sapphire (Al2O3), aluminum-site molybdenum, charge +2, spin 1/2, about C1 symmetry, nucleus: Al with 6 O at 1.80 to 2.06 Å, 2.89 Å from the atom with the most spin | PBEsol on HSE06 geometries (remark: the isotropic part lacks core polarization) | a_iso(²⁷Al) 26.1 MHz | b(²⁷Al) = (A∥ − A_iso)/2 1.41 MHz
wurtzite AlN, aluminum-site iridium, charge +1, spin 1/2, about C1 symmetry, nucleus: Al with 4 N at 1.88 to 1.89 Å, 3.23 Å from the atom with the most spin | HSE (remark: the isotropic part lacks core polarization) | a_iso(²⁷Al) 22.0 MHz | b(²⁷Al) = (A∥ − A_iso)/2 2.08 MHz
baddeleyite (ZrO2), pair made of a hydrogen interstitial defect and zirconium-site aluminum, charge -1, spin 1/2, about C1 symmetry, nucleus: Al with 6 O at 1.88 to 2.10 Å, part of the defect, 4.25 Å from the atom with the most spin | PBEsol on HSE06 geometries (remark: this charge is never the stable one; the isotropic part lacks core polarization) | a_iso(²⁷Al) 0.34 MHz | b(²⁷Al) = (A∥ − A_iso)/2 0.10 MHz
rock-salt MgO, pair made of magnesium-site boron and magnesium-site aluminum, charge +1, spin 1/2, about Cs symmetry, nucleus: Al with 6 O at 1.91 to 2.07 Å, part of the defect, 3.5 Å from the atom with the most spin | PBEsol on HSE06 geometries (remark: the isotropic part lacks core polarization) | a_iso(²⁷Al) 6.71 MHz | b(²⁷Al) = (A∥ − A_iso)/2 0.45 MHz